DFT results

Compound	Case	Theory	Remark	Bader charge on the attacked Hf atom [e]	AIM charge on the departing nitrogen atom [e]
a-Hf2Si2O5N2	reaction Hf-N + HCl → Hf-Cl + H-N of one molecule with one Hf-N bond, at one 2.06 Å bond picked for a low product, with the attacked Hf bonded to 5 O and 1 N, and the leaving N to 1 Si and 2 Hf at angles of 100° and 120° to the bond, before the molecule comes	r2SCAN+rVV10	a learned potential made the glass	2.60	-1.96